Computed values

BaPd2Cd (Pmmn) | GGA-PBEsol | volume 24.6 Å³/atom
Mg3Pb4Se7 (C2/m) | HSE | volume 25.8 Å³/atom
orthorhombic U2CrN3 (Immm) | MACE-MPA-0 (machine-learned potential) | volume 12.5 Å³/atom
monoclinic Zn3Cd3S2SeTe3 (Cm) | HSE | volume 27.6 Å³/atom